First-principles data

- monoclinic Nb2Ta2Se3S3 [Pm, monoclinic]: WC (remark: doubtful: it includes the strain energy of another functional's geometry) energy of mixing from Nb4Se3S3 and Ta4Se3S3 in the Pm structure -3.982 meV/atom